Simulation summary

Sc on Hf's site in HfZrO4 in Pc (net spin 2 μB at charge +1 and 1 μB at charge 0) was studied in DD-r2SCAN (remark: the same atoms are lower as another defect; the host also self-traps holes; such values missed their lab check), where its E_abs for hole photoemission to the valence band from q = +1 (vertical) equals 2.24 eV.

Within HSE06 on r2SCAN geometries, an O atom (bonded to 4 Zn; 3.51 Å from the defect) at an O vacancy with one H 2.0 Å away (charge -1; as H on metal; the missing O was bonded to 1 In and 3 Zn; the metals nearest to the vacant site are In at 1.6 Å, Zn at 1.9 Å, Zn at 2.1 Å, Zn at 2.6 Å and Zn at 3.3 Å) in amorphous In-Zn oxide (In:Zn = 1:1) (remark: such values missed their lab check; a learned potential made the glass; it may ionize in a larger cell; metals trap two of the electrons, and in HSE06 such forms are almost never as stable as charge +1) is found to have a C_Q(¹⁷O) of 2.51 MHz.

Within r2SCAN+rVV10, the reaction N-AlMe(OiPr)* + NH3 + NH3 → N-Al(NH2)(OiPr)* + CH4 + NH3 (co-reactant's ligand exchange; following N-H* + AlMe2(OiPr) → N-AlMe(OiPr)* + CH4; the grafted Al is bonded to one N and one NH2 of the surface) on AlN(10-10), with one NH2 on each top Al and one H on each top N (0.93 nm² cell) (remark: this method missed its lab check on barriers; a higher saddle may lie on the way; the saddle covers only a later part of the step; the saddle covers only part of the step) is found to have an E_a,rev (from adsorbed products) of 2.38 eV.

A surface Si atom (bonded to Si and 4 Ti, and to C of the adsorbate; 0.1 Å above the adsorbate-free surface's top heavy atom) beside intact adsorbed RuCp2 on pristine (001) facet of C54-type TiSi2 (coverage 0.64 per nm²) was studied in r2SCAN on r2SCAN+rVV10 geometries (remark: the thin slab distorts; the surface is metastable, as it has a lower form; partly dissociated, with a bond stretched by over 18%; a bond of the surface opens), where its initial-state Bader charge of Si (no core hole) equals 0.16 e and its Bader charge on Si in the core-hole state, including the charge of the hole equals -0.56 e.

An O atom (bonded to 2 In and 1 Ga; 3.14 Å from the defect) at an O vacancy with one H 3.7 Å away (charge -1; as H on metal; the missing O was bonded to 1 In and 2 Ga; the metals nearest to the vacant site are In at 1.5 Å, In at 2.0 Å, In at 2.4 Å, In at 3.3 Å and Ga at 3.3 Å) in amorphous indium gallium oxide with an atomic In:Ga ratio of 1:1 was studied in HSE06 on r2SCAN geometries (remark: such values missed their lab check; a learned potential made the glass; it may ionize in a larger cell; metals trap two of the electrons, and in HSE06 such forms are almost never as stable as charge +1), where its C_Q(¹⁷O) equals 5.64 MHz.

Within HSE06 on r2SCAN geometries, an O atom (of a hydroxyl; neighbours Zn at 2.07 Å (which has 5 O), Zn at 2.07 Å (5 O), Zn at 2.11 Å (4 O); H at 0.969 Å; 0.97 Å from the defect) at interstitial H (charge -1; as a hydroxyl; nearest metals Zn at 2.4 Å, Zn at 2.5 Å, Zn at 2.6 Å, Zn at 2.6 Å and Zn at 2.8 Å) in amorphous gallium zinc oxide with an atomic Ga:Zn ratio of 1:5 (remark: such values missed their lab check; a learned potential made the glass; it may ionize in a larger cell; metals trap two of the electrons, and in HSE06 such forms are almost never as stable as charge +1; includes a lasting rearrangement of the glass) is found to have a C_Q(¹⁷O) of -6.12 MHz and a quadrupolar asymmetry of 0.38.

Within HSE, C on Al's site next to a vacancy of O in α-Al2O3 in R-3c (net spin 1 μB at charge 0 and 2 μB at charge -1) (remark: it has rearranged away from the named sites; one charge is never the lowest (negative U); the same atoms are lower as another defect; other motions may carry the capture; the carrier changes its orbital on the way; one vibration describes it poorly; such barriers missed their lab check, and real ones can be far lower) is found to have a Marcus barrier height for hole trapping at the defect with charge -1 of 0.21 eV.

Within HISS, Ga at the Ti position in rutile (O2Ti) (net spin 1 μB at charge 0 and 0 μB at charge -1) (remark: depends on the cell's size; such values missed their lab check) is found to have a vertical emission energy for radiative electron capture at charge state 0 of 1.71 eV.

Cr migration by the vacancy mechanism in Ni in Fm-3m (path: the lowest for long-range travel, on Ni's site, paired with a vacancy of Ni) was studied in RPBE, where its activation barrier for hopping equals 1.01 eV.

The Ru interstitial in Al2AsSb in No. 115 (an ordered alloy) was studied in DD-RSH-CAM (remark: a lower state may be missing; spin-orbit coupling matters here, and is left out; less sure for a partly filled d or f shell; a charge may not be stable; this method missed its lab check), where its (2+/+) double donor level above the valence band equals 0.06 eV and its (2+/+) double donor level below the conduction band equals 1.36 eV.

A C atom (in C5H5Co; bonded to H, 2 C and Co; one of 5 alike) of the adsorbed product of the step Co(C5H5)(CO)* → Co(C5H5)* + CO* (earlier: CoCp(CO)2 dissociates at its bond to CO) on uncovered (111) face of platinum (coverage 0.94 per nm²) was studied in RPBE ΔSCF on r2SCAN+rVV10 geometries (remark: not checked against measurements; the program warned about the relaxation's electronic state; the product may have lower forms), where its core-level C 1s binding-energy shift (relative to C bonded to H, 2 C and Co in gaseous CoCp(CO)2, after adding the adsorbate-free surface's work function) equals -1.33 eV.

Within r²SCAN, an O atom (bonded to 1 In and 2 Ga at 1.84 to 2.18 Å) in amorphous multicomponent oxide with In, Ga and Zn cations in a mole ratio of 1:3:2 (defect-free, quenched sample 6) (remark: such values missed their lab check; a learned potential made the glass) is found to have a C_Q(¹⁷O) of -3.63 MHz and a quadrupolar asymmetry of 0.13.

an interstitial F atom in the subsurface layers of the Si/Ti-terminated TiSi(210) slab (axes b < c < a, 1.0 F atoms/nm², most stable site up to 2.15 Å deep) was studied in rev-vdW-DF2 (remark: a host atom moved far off its site), where its F height above the topmost atoms of the clean surface equals -1.26 Å, its shortest F–Ti distance equals 1.99 Å, its shortest F–Si distance equals 2.14 Å and its Bader charge on F equals -0.88 e.

Within r2SCAN ΔSCF, a Ga atom (with a share of the trapped electrons; neighbours O at 1.82, 1.87 and 1.99 Å; nearest metal Zn at 2.62 Å; 1.5 Å from the defect) at an O vacancy with one H 2.2 Å away (charge -1; as H on metal; the missing O was bonded to 1 Ga and 3 Zn; the metals nearest to the vacant site are Ga at 1.5 Å, Zn at 1.7 Å, Zn at 1.8 Å, Zn at 2.0 Å and Ga at 3.3 Å) in amorphous Ga-Zn oxide (Ga:Zn = 1:1) (remark: not checked against measurements; a learned potential made the glass; metals trap two of the electrons; without the cell's charged background, about 0.2 eV higher per unit of positive charge) is found to have a Ga 2p BE shift vs. mean Ga BE of the defect-free film of -0.54 eV.

Within binary-encounter-Bethe (BEB) theory on G0W0 levels//ωB97X-D3(BJ), gaseous Ti(NH2)3 (name: triamidotitanium) (remark: not checked against measurements) is found to have a total electron-impact ionization cross section at 8 eV of 0.105 Å², a total electron-impact ionization cross section at 10 eV of 0.455 Å², a total electron-impact ionization cross section at 12 eV of 1.38 Å², a total electron-impact ionization cross section at 15 eV of 3.01 Å², a total electron-impact ionization cross section at 20 eV of 5.81 Å² and a total electron-impact ionization cross section at 30 eV of 9.51 Å².

Within PBE0-D4//rev-vdW-DF2, solid Mn(C9H9S)(CO)3 (molecular crystal, space group P21/m, 2 formula units per primitive cell) (remark: the same calculation in rev-vdW-DF2 missed its lab check on differences between like compounds; melting and decomposition are ignored; this method overstates metal-organics' vapor pressures, on average over tenfold) is found to have a base-10 logarithm of the vapor pressure in Pa at 25 °C of 0.4, a base-10 logarithm of the vapor pressure in Pa at 50 °C of 1.6, a base-10 logarithm of the vapor pressure in Pa at 100 °C of 3.6, a base-10 logarithm of the vapor pressure in Pa at 150 °C of 5.2 and a subl. temp. (VP = 1 mmHg) of 334 K.